{"compound": "magnesium at the Σ5 (310)[001] symmetric tilt grain boundary in bcc molybdenum", "system": "0.78 nm² per solute atom", "method": "DFT-r2SCAN", "remark": "this method missed its lab check", "segregation energy at the most stable site, relative to a substitutional site in bulk Mo (negative = favorable segregation) [eV]": -0.23}
{"compound": "amorphous oxide with a metal composition of In:Ga:Zn = 5:1:3", "system": "O atom (bonded to 2 In and 2 Zn; 2.59 Å from the defect) at interstitial H (charge -1; as H on metal; nearest metals In at 1.8 Å, In at 2.1 Å, Zn at 2.3 Å, In at 3.2 Å and In at 3.3 Å)", "method": "DFT-r2SCAN", "remark": "not checked against measurements; a learned potential made the glass; usually not the lowest form at this charge; includes a lasting rearrangement of the glass; without the cell's charged background, about 0.2 eV higher per unit of positive charge; with the core hole its sign may differ", "ΔE_B(O 1s, initial state) with respect to the pristine-film O average [eV]": -0.48, "initial-state O 1s core-level shift (CLS) from the same atom's binding energy in the pristine structure [eV]": -0.25}
{"compound": "an extra Na atom in amorphous La2O3", "system": "charge +1, Fermi level at mid-gap, mean over cells' lowest sites", "method": "HSE06 on r²SCAN geometries", "remark": "not checked against measurements; a learned potential made the glass; the glass settled further in some cells", "E_sol vs. isolated Na atom [eV]": -2.47}
{"compound": "monoclinic HfO2", "space_group": "P21/c", "system": "Sn on Hf's site next to a vacancy of O, charge +1, spin 1/2, on the O site with 3 Hf at a mean 2.08 Å, about C1 symmetry, nucleus: O with 3 Hf at 2.06 to 2.09 Å, 3.54 Å from the atom with the most spin", "method": "PBEsol on HSE06 geometries", "remark": "this charge is never the stable one; the sign means little, as η is near 1", "quadrupolar coupling constant χ of oxygen-17 [MHz]": 0.89}
{"compound": "moly disilicide", "space_group": "I4/mmm, No. 139", "system": "C11b, uniaxial strain ⊥ (100), transverse lattice vectors fixed", "method": "DFT-r2SCAN", "elastic strain energy per atom under a tensile strain of 1.2% [meV/atom]": 2.5, "elastic strain energy per atom under a tensile strain of 3% [meV/atom]": 14.9, "elastic strain energy per atom under a tensile strain of 6% [meV/atom]": 56.6, "elastic strain energy per atom under a tensile strain of 9% [meV/atom]": 120.4, "elastic strain energy per atom under a tensile strain of 12% [meV/atom]": 201.9, "elastic strain energy per atom under a tensile strain of 15% [meV/atom]": 297.6}
{"compound": "Si in place of one Ta atom 2.2 Å below the Ta(110) surface", "method": "BEEF-vdW on rescaled rev-vdW-DF2 geometries", "remark": "the same calculation in rev-vdW-DF2 missed its lab check on pure metals", "energy to replace one tantalum atom with silicon using the elemental solids as reservoirs [eV]": -0.21, "E_seg (vs. equivalent site 4.6 Å deep, negative when this site is preferred) [eV]": 0.26}
{"compound": "amorphous SiO2 with 4.1 OH groups/nm²", "system": "C atom (in a molecule with no bond to the surface; bonded to 3 H and N; one of 6 alike) of intact adsorbed HfCp(NMe2)3, adsorbate coverage of 0.69 per nm²", "method": "r²SCAN on r²SCAN+rVV10 geometries", "remark": "one small patch, and a learned potential made the glass; the surface is metastable, as it has a lower form; at best metastable, as a reacted form is lower", "ground-state Bader charge of C [e]": 0.29, "Bader atomic charge q(C) in the core-hole final state, hole charge counted [e]": -0.78, "gain in QTAIM electron population of the adsorbate due to the core hole (exaggerates the charge transfer)": 0.04, "initial-state ΔBE(C 1s) range across like atoms (max − min) [eV]": 0.33}
{"compound": "(011) boundary between two Pca21 ZrO2 domains whose polarizations differ by 90° and meet head to tail", "system": "a twin that exchanges b and c, by the operation (a,c,b)", "method": "r²SCAN+rVV10", "remark": "not checked against measurements", "theoretical energy band gap (of a single domain, on the supercell's k-mesh) [eV]": 4.40, "theoretical energy band gap (with the walls, on the supercell's k-mesh) [eV]": 4.34, "ΔE_v (relative to single domain) [eV]": 0.05, "ΔE_CBM (vs. single domain) [eV]": -0.01, "size of the potential step across the wall [eV]": 0.20}
{"compound": "amorphous Al2O3 with 7.2 OH/nm²", "system": "isopropoxodimethylaluminium adsorbed on a full inhibitor layer of acetic acid (bound by AcOH + OH* → C2H3O2* + H2O; 5.4 per nm²), supercell area of 1.11 nm²", "method": "transition-state theory on HSE06-D3(BJ)//r²SCAN+rVV10", "remark": "not checked against measurements; one patch of a glass that a learned potential made; the reference layer relaxed to a lower form; the slab has a lower form; with estimated vibrations", "Arrhenius desorption activation energy of the intact molecule at 250 °C [eV]": 1.37, "log10(k_des/s⁻¹) for molecular desorption at 150 °C": 6.5, "log10(k_des/s⁻¹) for molecular desorption at 250 °C": 9.6, "log10(k_des/s⁻¹) for molecular desorption at 350 °C": 11.7}
{"compound": "gaseous GaF2(SMe2)", "system": "name: (dimethyl sulfide)difluorogallium", "method": "ωB97M-V//ωB97X-D3(BJ)", "remark": "not checked against measurements", "AIE [eV]": 6.86}
{"compound": "the gas-phase ion-pair formation e⁻ + AlH2(SH) → AlH(SH)⁺ + H⁻ + e⁻", "method": "ωB97M-V//ωB97X-D3(BJ)", "remark": "not checked against measurements", "0 K thermochemical threshold energy [eV]": 9.86}
{"compound": "antipolar o-Hf0.5Zr0.5O2 (Pbca) with Ce substituted at 9.38% of the cation sites", "system": "σ = 0, single SQS configuration, Zr15Hf14Ce3O64", "method": "DFT (LDA)", "pseudocubic short-axis length [angstrom]": 5.014, "median of the three pseudocubic lattice parameters [angstrom]": 5.061, "longest cell edge in the pseudocubic setting [angstrom]": 5.216}
{"compound": "pseudomorphic Au film on Nb(110)", "system": "1 ML coverage", "method": "r²SCAN+rVV10", "surface work function [eV]": 4.39, "shortest adlayer–Nb(substrate) interatomic distance, first adlayer [angstrom]": 2.80, "q_Bader per atom (first layer) [e]": -0.44, "abs(μ_spin) per atom (Hirshfeld, top layer) [μ_B]": 0.00, "top-layer d-band center, ε_d − E_F [eV]": -4.37}
{"compound": "the reaction BN* → B* + N* on Al-terminated Al3Ti(110)", "method": "optB88-vdW//rev-vdW-DF2", "remark": "not checked against measurements; the surface itself rearranges", "reaction energy with each species adsorbed separately [eV]": 0.66}
{"compound": "amorphous Si3N4 with 4.3 NH2 and 4.3 NH per nm²", "system": "reaction [C4H7O2]* + Ru(EtCp)2 → EtCp* + [C4H7O2]Ru(EtCp) (Ru(EtCp)2 = bis(ethylcyclopentadienyl)ruthenium) at a full inhibitor layer of butanoic acid (bound by nPrCOOH + NH2* → C4H7O2* + NH3; 4.3 per nm²), 1.16 nm² cell", "method": "rev-vdW-DF2//r²SCAN+rVV10", "remark": "not checked against measurements; from a constrained structure, not a true saddle; its edge-sharing tetrahedra may be unusually reactive; one patch of a glass that a learned potential made; the slab has a lower form", "ΔE_TS (vs. separated reactants) [eV]": 7.63, "activation barrier relative to the adsorbed state [eV]": 8.37}
{"compound": "gas-phase proton-transfer reaction Zn(CH3)2 + CH3OH → Zn(CH3O)(CH3) + CH4", "method": "ωB97M-V//ωB97X-D3(BJ)", "remark": "this method missed its lab check on activation energies", "ΔH‡ (298 K, singlet path, vs. separated reactants) [kJ mol⁻¹]": 67.5}
{"compound": "substitutional N on an O site with added H near the amorphous HfO2/amorphous In3GaZn2O8 interface", "system": "6.4 Å from interface 1 on the amorphous In3GaZn2O8 side", "method": "TASK", "remark": "one site in one model; shallow levels aren't counted; the passivant doesn't stay bonded at the defect; includes a wider rearrangement of the stack", "stable defect charge at E_F − E_V = 0, with E_V that of a-In3GaZn2O8 [e]": 4, "equilibrium defect charge in the n-type limit, E_F = E_C of amorphous In3GaZn2O8 [e]": 0.00}
{"compound": "H2S adsorbed on Cl-terminated Ge(111), with one Cl on each top Ge atom", "system": "intact molecule, surface coverage 0.80 nm^-2", "method": "rev-vdW-DF2//r²SCAN+rVV10", "remark": "not checked against measurements", "electronic adsorption energy ΔE_ads, exothermic negative [eV]": -0.14}
{"compound": "As-substituted Si (Fd-3m, dopant site fraction 3.12%, dopant density 1.5×10²¹ cm⁻³)", "system": "neutral dopants on a regular lattice, r2SCAN cell of the dopant-free crystal, SOC off", "method": "HSE06 on r²SCAN geometries", "remark": "this method missed its lab check", "Fermi energy measured from the top of the valence band [eV]": 1.455, "conduction-electron optical mass m_opt [m0]": 0.358, "unscreened plasma frequency [eV]": 2.44}
{"compound": "platinum", "space_group": "Fm-3m, No. 225", "system": "freestanding [110]-oriented nanowire, 0.46 nm in diameter,, 3 atoms per unit cell", "method": "RPBE on rescaled PBEsol geometries", "remark": "not checked against measurements", "excess energy with respect to bulk at 0 K [eV per atom]": 1.516, "(E − E_bulk)/A at 0 K (A the nominal surface area) [J/m2]": 1.77}
{"compound": "a stack of MoS2, MoS2 and WS2 (bottom to top) in AbA BaB AbA stacking", "system": "sites lettered from the bottom, anions in capitals, strained to a common lattice", "method": "DFT (LDA)", "remark": "not checked against measurements", "valence-band maximum (VBM) vs. vacuum above the slab [eV]": -5.461, "CB edge position vs. top vacuum level [eV]": -4.491}
{"compound": "monoclinic (P21/c) HfO2 with Si on 3.12% of the cation sites and uncompensated vacancies on 1.56% of the O sites", "system": "stress-free, one quasi-random Hf31SiO63 cell", "method": "DFT-HSE06", "remark": "not checked against measurements", "pseudocubic short-axis length [angstrom]": 5.144, "median of the three pseudocubic lattice parameters [angstrom]": 5.152, "longest cell edge in the pseudocubic setting [angstrom]": 5.321}
{"compound": "gaseous In(vinyl)", "system": "name: vinylindium", "method": "binary-encounter-Bethe (BEB) theory on Hartree-Fock orbitals with an ωB97M-V threshold", "remark": "not checked against measurements", "maximum total electron-impact ionization cross section [Å²]": 9.69, "electron energy E_max at peak ionization cross section [eV]": 67}
{"compound": "silicon (100)-(2×1) with a single chlorine on each dimer atom", "system": "etch step (*Ge)SiCl3 → *GeCl + SiCl2(g) (SiCl2 leaving; once the site has reacted with 2 Cl2; Ge in place of two of the site's Si neighbours), cell area 1.18 nm²", "method": "transition-state theory on r²SCAN+rVV10", "remark": "this method missed its lab check on barriers; includes the strain of a crowded layer", "lg(k/s⁻¹) for passage over the barrier at 25 °C": -8.7, "lg(k/s⁻¹) for passage over the barrier at 250 °C": 0.7, "lg(k/s⁻¹) for passage over the barrier at 600 °C": 5.7}
{"compound": "gaseous Si(SiCl3)Cl2", "system": "name: dichloro(trichlorosilyl)silicon", "method": "PBE0-D3(BJ)//ωB97X-D3(BJ)", "AIE [eV]": 7.62}
{"compound": "a free-standing (10-10) film of 7 cation layers cut from α (corundum, R-3c) Ga2O3", "system": "indexed on a 5.0 × 5.0 × 13.4 Å cell, bare", "method": "one-shot HSE06 on r²SCAN+rVV10 orbitals and geometries", "remark": "not checked against measurements", "surface energy (mean of both faces) [J/m2]": 1.54, "energy relative to the bulk β (C2/m) phase [meV per cation]": 532.3, "energy of the crystal that it was cut from relative to the bulk β (C2/m) phase [meV per cation]": 72.4}
{"compound": "O vacancy near the amorphous HfO2/amorphous InGaZnO4 interface", "system": "1.5 Å into the amorphous HfO2 from interface 2, total charge +2, reaction: among the atoms of H in the O vacancy + H on a nearby anion, a step that breaks Hf-O, Hf-O, Hf-O and O-H and forms Hf-O, Hf-O and O-H", "method": "DFT-HSE06", "remark": "one path at one site in one model; not checked against measurements", "reaction energy ΔE_r (E_FS − E_IS) [eV]": 0.03}
{"compound": "a-InGaZnO4", "system": "O atom (bonded to 2 In, 1 Ga and 1 Zn; 2.49 Å from the defect) at an O vacancy holding two H (charge 0; as two H on metals; the missing O was bonded to 2 In, 1 Ga and 1 Zn; nearest metals Ga at 2.1 Å, In at 2.2 Å, Zn at 2.3 Å, In at 2.5 Å and Zn at 3.2 Å)", "method": "DFT-r2SCAN", "remark": "not checked against measurements; a learned potential made the glass; with the core hole its sign may differ", "ΔE_B(O 1s, initial state) with respect to the pristine-film O average [eV]": -0.27, "initial-state O 1s core-level shift (CLS) from the same atom's binding energy in the pristine structure [eV]": 0.02}
{"compound": "second intermediate in the aqueous oxidation of the Ge-Si bond of GeH2(SiH3)-SiH3 (a cluster model of SiGe) by H2O2 with NH3", "system": "3 further explicit waters, etchant at 1 mol/L, its parts already together, multistep oxidation; at this point: with the bond broken and nothing in its place", "method": "ωB97M-V/SMD//B3LYP-D4", "intrinsic atomic orbital partial charge on the central germanium atom [e]": -0.41, "leaving Si atom charge (IAO) [e]": 1.01}
{"compound": "(01-12) facet of InF3", "system": "reaction In(HCOO)* + 2 F* → In vacancy + InF2(HCOO)(g) at a top In atom (originally bonded to 6 F), cell area 1.17 nm²", "method": "RPBE//r²SCAN+rVV10", "remark": "not checked against measurements", "energy required for desorption of the etch product [eV]": 3.20}
{"compound": "IrSiZr", "space_group": "Pnma, No. 62", "system": "crystal structure from r2SCAN, cell edges b, a, c in order of increasing length", "method": "HSE06 + Boltzmann transport with a constant mean free path", "remark": "the same calculation in r2SCAN missed its lab check; the mean Hall coefficient's sign depends on the scattering that is assumed", "single-band carrier concentration at 295 K from the absolute value of the mean R_H [×10²² cm⁻³]": 24.3, "μ_H/λ at 295 K (mean free path λ in nm) [cm²/(V s)]": 0.135}
{"compound": "H2S adsorbed on Si0.5Ge0.5(100), with OH on each dimer's Si and H on its Ge, on alternate sides of the row", "system": "coverage 0.82 per nm², intact", "method": "RPA@PBEsol//r²SCAN+rVV10", "remark": "not checked against measurements; one random arrangement of the alloy", "electronic adsorption energy ΔE_ads, exothermic negative [eV]": -0.35}